DFT (r2SCAN) gives an O atom (bonded to 3 In; 3.34 Å from the defect) at interstitial H (charge -1; as H on metal; nearest metals Ga at 1.5 Å, In at 2.3 Å, Ga at 3.2 Å, In at 3.3 Å and Ga at 3.3 Å) in amorphous InGaO_x (In/Ga = 1/1) (remark: such values missed their lab check; a learned potential made the glass; usually not the lowest form at this charge) an electric quadrupole coupling constant C_Q of the O-17 nucleus of 5.92 MHz and a η (EFG) of 0.44.
HSE06 on r2SCAN geometries predicts that an O atom (bonded to 4 Ga; to 3 Ga without the defect; 3.19 Å from the defect) at an O vacancy holding one H (charge -1; as H on metal; the missing O was bonded to 2 Ga; nearest metals Ga at 1.4 Å, Ga at 1.7 Å, Ga at 2.6 Å, In at 2.9 Å and In at 3.5 Å) in amorphous InGaO_x (In/Ga = 1/2) (remark: such values missed their lab check; a learned potential made the glass; metals trap two of the electrons, and in HSE06 such forms are almost never as stable as charge +1) has an electric quadrupole coupling constant C_Q of the O-17 nucleus of -3.98 MHz.
LAK on r2SCAN geometries predicts that an O atom (bonded to 2 In and 2 Ga; 3.88 Å from the defect) at an O vacancy with one H 2.5 Å away (charge -1; as H on metal; the missing O was bonded to 2 In, 1 Ga and 1 Zn; the metals nearest to the vacant site are In at 1.8 Å, In at 1.9 Å, Ga at 2.3 Å, Zn at 2.5 Å and Zn at 3.7 Å) in amorphous oxide with a metal composition of In:Ga:Zn = 1:3:2 (remark: such values missed their lab check; a learned potential made the glass; metals trap two of the electrons, and in HSE06 such forms are almost never as stable as charge +1; the sign means little, as η is near 1) has an electric quadrupole coupling constant C_Q of the O-17 nucleus of -1.90 MHz.
HSE06 on r2SCAN geometries gives an O atom (bonded to 1 In and 3 Zn; 2.54 Å from the defect) at an O vacancy holding two H (charge +2; as one H on metal and a hydroxyl; the missing O was bonded to 2 In and 2 Zn; nearest metals In at 2.1 Å, In at 2.1 Å, Zn at 2.2 Å, Zn at 2.5 Å and Ga at 3.4 Å) in amorphous InGaZnO4 quenched at 3 K/ps (remark: such values missed their lab check; a learned potential made the glass) an electric quadrupole coupling constant C_Q of the O-17 nucleus of 2.92 MHz.
LAK on r2SCAN geometries predicts that an O atom (bonded to 3 Ga and 1 Zn at 1.96 to 2.06 Å) in amorphous Ga-Zn oxide (Ga:Zn = 5:1) (defect-free, quenched sample 4) (remark: such values missed their lab check; a learned potential made the glass) has an electric quadrupole coupling constant C_Q of the O-17 nucleus of -2.66 MHz.
DFT (r2SCAN) gives an O atom (neighbours Ga at 1.90 Å (which has 3 O), In at 2.19 Å (6 O), In at 2.30 Å (6 O), In at 2.34 Å (5 O); 2.59 Å from the defect) at an O vacancy holding one H (charge +1; as H on metal; the missing O was bonded to 2 In and 1 Ga; nearest metals Ga at 1.9 Å, In at 2.1 Å, In at 2.2 Å, In at 3.4 Å and In at 3.6 Å) in amorphous InGaO_x (In/Ga = 2/1) (remark: such values missed their lab check; a learned potential made the glass) an electric quadrupole coupling constant C_Q of the O-17 nucleus of -2.18 MHz and a η (EFG) of 0.53.
DFT (r2SCAN) gives an O atom (bonded to 4 Zn; 3.94 Å from the defect) at an O vacancy (charge +2; the missing O was bonded to 4 Zn; nearest metals Zn at 2.2 Å, Zn at 2.4 Å, Zn at 2.5 Å, Zn at 2.8 Å and Zn at 3.5 Å) in amorphous In-Zn oxide (In:Zn = 1:3) (remark: such values missed their lab check; a learned potential made the glass) an electric quadrupole coupling constant C_Q of the O-17 nucleus of -1.80 MHz and a η (EFG) of 0.57.
LAK on r2SCAN geometries gives an O atom (bonded to 2 In and 1 Ga; 2.83 Å from the defect) at interstitial H (charge -1; as H on metal; nearest metals In at 1.8 Å, In at 2.1 Å, Zn at 3.0 Å, In at 3.1 Å and In at 3.4 Å) in amorphous oxide with a metal composition of In:Ga:Zn = 4:1:1 (remark: such values missed their lab check; a learned potential made the glass; usually not the lowest form at this charge) an electric quadrupole coupling constant C_Q of the O-17 nucleus of 3.97 MHz.
LAK on r2SCAN geometries predicts that an O atom (bonded to 2 In and 2 Zn; to 3 In and 1 Zn without the defect; 2.52 Å from the defect) at interstitial H (charge +1; as a hydroxyl; nearest metals Zn at 2.3 Å, Zn at 2.4 Å, In at 2.5 Å, Zn at 2.5 Å and Zn at 2.6 Å) in amorphous InZnO_x (In/Zn = 1/2) (remark: such values missed their lab check; a learned potential made the glass) has an electric quadrupole coupling constant C_Q of the O-17 nucleus of -1.07 MHz.
LAK on r2SCAN geometries gives an O atom (bonded to 4 In at 2.14 to 2.50 Å) in amorphous In-Ga-Zn oxide (In:Ga:Zn = 10:1:1) (defect-free, quenched sample 5) (remark: such values missed their lab check; a learned potential made the glass) an electric quadrupole coupling constant C_Q of the O-17 nucleus of 3.70 MHz.
LAK on r2SCAN geometries gives an O atom (bonded to 2 In and 2 Zn at 1.97 to 2.25 Å) in amorphous In-Zn oxide (In:Zn = 1:5) (defect-free, quenched sample 5) (remark: such values missed their lab check; a learned potential made the glass) an electric quadrupole coupling constant C_Q of the O-17 nucleus of 0.93 MHz.
HSE06 on r2SCAN geometries gives an O atom (bonded to 4 In; 2.80 Å from the defect) at interstitial H (charge -1; as H on metal; nearest metals In at 1.8 Å, In at 1.9 Å, In at 2.8 Å, Ga at 3.1 Å and In at 3.5 Å) in amorphous oxide with a metal composition of In:Ga:Zn = 5:1:6 (remark: such values missed their lab check; a learned potential made the glass; usually not the lowest form at this charge; includes a lasting rearrangement of the glass) an electric quadrupole coupling constant C_Q of the O-17 nucleus of 3.30 MHz.
HSE06 on r2SCAN geometries predicts that an O atom (bonded to 3 Ga; 3.67 Å from the defect) at an O vacancy (charge +2; the missing O was bonded to 3 Ga; nearest metals Ga at 1.9 Å, Ga at 1.9 Å, Ga at 2.0 Å, Ga at 3.1 Å and Ga at 3.2 Å) in amorphous Ga2O3 (a-Ga2O3) (remark: such values missed their lab check; a learned potential made the glass) has an electric quadrupole coupling constant C_Q of the O-17 nucleus of 6.12 MHz.
DFT (r2SCAN) gives an O atom (bonded to 2 In and 1 Zn; 3.29 Å from the defect) at an O vacancy (charge 0; the missing O was bonded to 1 In and 2 Ga; nearest metals Ga at 1.6 Å, In at 1.9 Å, Ga at 2.4 Å, Zn at 2.8 Å and In at 3.6 Å) in amorphous In-Ga-Zn oxide (In:Ga:Zn = 1:2:1) (remark: such values missed their lab check; a learned potential made the glass) an electric quadrupole coupling constant C_Q of the O-17 nucleus of 5.36 MHz and a η (EFG) of 0.47.
DFT (r2SCAN) gives an O atom (bonded to 1 Ga and 2 Zn; 3.26 Å from the defect) at an O vacancy (charge +2; the missing O was bonded to 1 Ga and 3 Zn; nearest metals Ga at 2.0 Å, Zn at 2.1 Å, Zn at 2.6 Å, Zn at 2.7 Å and Ga at 3.2 Å) in amorphous GaZnO_x (Ga/Zn = 1/5) (remark: such values missed their lab check; a learned potential made the glass) an electric quadrupole coupling constant C_Q of the O-17 nucleus of 6.00 MHz and a η (EFG) of 0.09.
LAK on r2SCAN geometries gives an O atom (bonded to 3 In and 1 Zn; 3.19 Å from the defect) at interstitial H (charge -1; as a hydroxyl; nearest metals Zn at 2.5 Å, In at 2.7 Å, In at 2.8 Å, In at 3.0 Å and Zn at 3.1 Å) in amorphous In-Ga-Zn oxide (In:Ga:Zn = 2:1:2) (remark: such values missed their lab check; a learned potential made the glass; metals trap two of the electrons, and in HSE06 such forms are almost never as stable as charge +1; includes a lasting rearrangement of the glass; the sign means little, as η is near 1) an electric quadrupole coupling constant C_Q of the O-17 nucleus of -3.54 MHz.
LAK on r2SCAN geometries gives an O atom (bonded to 1 In and 2 Ga at 1.82 to 2.23 Å) in amorphous InGaO_x (In/Ga = 1/5) (sample 3, generated by quenching, no defect introduced) (remark: such values missed their lab check; a learned potential made the glass) an electric quadrupole coupling constant C_Q of the O-17 nucleus of -3.46 MHz.
DFT (r2SCAN) predicts that an O atom (bonded to 1 Ga and 2 Zn; 3.02 Å from the defect) at an O vacancy (charge +2; the missing O was bonded to 3 Ga and 1 Zn; nearest metals Ga at 2.4 Å, Ga at 2.4 Å, Ga at 2.5 Å, Zn at 2.7 Å and Zn at 3.0 Å) in amorphous GaZnO_x (Ga/Zn = 2/1) (remark: such values missed their lab check; a learned potential made the glass; includes a lasting rearrangement of the glass) has an electric quadrupole coupling constant C_Q of the O-17 nucleus of 5.42 MHz and a η (EFG) of 0.39.
HSE06 on r2SCAN geometries predicts that an O atom (bonded to 3 In and 1 Zn; 2.68 Å from the defect) (the lower in coupling of 2 such) at an O vacancy holding two H (charge 0; as two H on metals; the missing O was bonded to 4 In; nearest metals In at 1.9 Å, In at 2.1 Å, In at 2.4 Å, In at 2.6 Å and In at 3.4 Å) in amorphous InZnO_x (In/Zn = 2/1) (remark: such values missed their lab check; a learned potential made the glass; the sign means little, as η is near 1) has an electric quadrupole coupling constant C_Q of the O-17 nucleus of -2.80 MHz.
r2SCAN with semicore states gives an O atom (bonded to 2 In and 2 Zn at 2.02 to 2.26 Å) in amorphous oxide with a metal composition of In:Ga:Zn = 5:1:3 (sample 6, generated by quenching, no defect introduced) (remark: such values missed their lab check; a learned potential made the glass) an electric quadrupole coupling constant C_Q of the O-17 nucleus of 4.09 MHz.
HSE06 on r2SCAN geometries predicts that an O atom (bonded to 4 In; 2.93 Å from the defect) at an O vacancy holding two H (charge 0; as two H on metals; the missing O was bonded to 3 In; nearest metals In at 2.0 Å, In at 2.3 Å, In at 2.5 Å, Zn at 2.9 Å and In at 3.4 Å) in amorphous InZnO_x (In/Zn = 5/1) (remark: such values missed their lab check; a learned potential made the glass; the sign means little, as η is near 1) has an electric quadrupole coupling constant C_Q of the O-17 nucleus of -1.69 MHz.
LAK on r2SCAN geometries predicts that an O atom (bonded to 1 In and 3 Ga; 3.56 Å from the defect) at an O vacancy (charge +2; the missing O was bonded to 2 In and 2 Ga; nearest metals Ga at 2.2 Å, In at 2.4 Å, In at 2.5 Å, Ga at 3.0 Å and Ga at 3.3 Å) in amorphous In-Ga-Zn oxide (In:Ga:Zn = 2:3:1) (remark: such values missed their lab check; a learned potential made the glass) has an electric quadrupole coupling constant C_Q of the O-17 nucleus of 4.20 MHz.
r2SCAN with semicore states predicts that an O atom (bonded to 4 In at 2.09 to 2.31 Å) in amorphous InZnO_x (In/Zn = 1/1) (sample 5, generated by quenching, no defect introduced) (remark: such values missed their lab check; a learned potential made the glass) has an electric quadrupole coupling constant C_Q of the O-17 nucleus of -3.35 MHz.
LAK on r2SCAN geometries predicts that an O atom (bonded to 2 In and 1 Zn; 3.01 Å from the defect) at an O vacancy (charge +2; the missing O was bonded to 3 In; nearest metals In at 2.4 Å, In at 2.5 Å, In at 3.0 Å, Zn at 3.1 Å and In at 3.2 Å) in amorphous oxide with a metal composition of In:Ga:Zn = 3:1:1 (remark: such values missed their lab check; a learned potential made the glass) has an electric quadrupole coupling constant C_Q of the O-17 nucleus of 5.44 MHz.
HSE06 on r2SCAN geometries gives an O atom (bonded to 3 In and 1 Ga; 3.51 Å from the defect) at an O vacancy holding one H (charge +1; as H on metal; the missing O was bonded to 3 In; nearest metals In at 2.2 Å, In at 2.5 Å, In at 2.6 Å, In at 2.8 Å and Ga at 3.0 Å) in amorphous InGaO_x (In/Ga = 3/1) (remark: such values missed their lab check; a learned potential made the glass) an electric quadrupole coupling constant C_Q of the O-17 nucleus of 2.18 MHz.
LAK on r2SCAN geometries gives an O atom (bonded to 1 In, 1 Ga and 2 Zn; to 1 In, 1 Ga and 1 Zn without the defect; 3.79 Å from the defect) at interstitial H (charge -1; as a hydroxyl; nearest metals Zn at 2.3 Å, Zn at 2.7 Å, Zn at 2.7 Å, Ga at 2.8 Å and In at 2.8 Å) in amorphous oxide with a metal composition of In:Ga:Zn = 1:1:4 (remark: such values missed their lab check; a learned potential made the glass; metals trap two of the electrons, and in HSE06 such forms are almost never as stable as charge +1; includes a lasting rearrangement of the glass) an electric quadrupole coupling constant C_Q of the O-17 nucleus of -2.39 MHz.
HSE06 on r2SCAN geometries gives an O atom (bonded to 2 Ga and 1 Zn; 3.11 Å from the defect) at an O vacancy (charge +2; the missing O was bonded to 2 Ga and 2 Zn; nearest metals Ga at 2.2 Å, Zn at 2.4 Å, Zn at 2.5 Å, Ga at 2.6 Å and Ga at 3.2 Å) in amorphous GaZnO_x (Ga/Zn = 1/1) (remark: such values missed their lab check; a learned potential made the glass) an electric quadrupole coupling constant C_Q of the O-17 nucleus of 5.25 MHz.
HSE06 on r2SCAN geometries predicts that an O atom (bonded to 3 In; to 3 In and 1 Zn without the defect; 2.45 Å from the defect) at an O vacancy (charge +2; the missing O was bonded to 3 In and 1 Zn; nearest metals In at 2.1 Å, In at 2.4 Å, In at 2.7 Å, Zn at 2.8 Å and Zn at 3.4 Å) in amorphous In-Ga-Zn oxide (In:Ga:Zn = 2:1:3) (remark: such values missed their lab check; a learned potential made the glass; includes a lasting rearrangement of the glass) has an electric quadrupole coupling constant C_Q of the O-17 nucleus of 3.93 MHz.
DFT (r2SCAN) predicts that an O atom (bonded to 1 In, 2 Ga and 1 Zn; 3.81 Å from the defect) at interstitial H (charge -1; as a hydroxyl; nearest metals Ga at 2.3 Å, Ga at 2.4 Å, Ga at 2.6 Å, Ga at 2.7 Å and Ga at 2.8 Å) in amorphous oxide with a metal composition of In:Ga:Zn = 1:4:1 (remark: such values missed their lab check; a learned potential made the glass; metals trap two of the electrons, and in HSE06 such forms are almost never as stable as charge +1; includes a lasting rearrangement of the glass) has an electric quadrupole coupling constant C_Q of the O-17 nucleus of 3.18 MHz and a η (EFG) of 0.55.
DFT (r2SCAN) gives an O atom (neighbours Ga at 1.93 Å (which has 4 O), Zn at 1.97 Å (3 O), Zn at 1.99 Å (4 O), Zn at 2.05 Å (4 O); 2.57 Å from the defect) at an O vacancy holding one H (charge +1; as H on metal; the missing O was bonded to 2 In and 2 Zn; nearest metals Zn at 1.7 Å, In at 2.2 Å, In at 2.5 Å, Zn at 2.7 Å and Ga at 3.2 Å) in amorphous oxide with a metal composition of In:Ga:Zn = 1:1:2 (remark: such values missed their lab check; a learned potential made the glass) an electric quadrupole coupling constant C_Q of the O-17 nucleus of 2.72 MHz and a η (EFG) of 0.40.
LAK on r2SCAN geometries predicts that an O atom (bonded to 1 In and 2 Ga at 1.86 to 2.26 Å) in amorphous oxide with a metal composition of In:Ga:Zn = 3:2:1 (sample 7, generated by quenching, no defect introduced) (remark: such values missed their lab check; a learned potential made the glass) has an electric quadrupole coupling constant C_Q of the O-17 nucleus of 4.03 MHz.
r2SCAN with semicore states gives an O atom (bonded to 1 Ga and 3 Zn at 1.82 to 2.19 Å) in amorphous GaZnO_x (Ga/Zn = 1/2) (sample 4, generated by quenching, no defect introduced) (remark: such values missed their lab check; a learned potential made the glass) an electric quadrupole coupling constant C_Q of the O-17 nucleus of -2.53 MHz.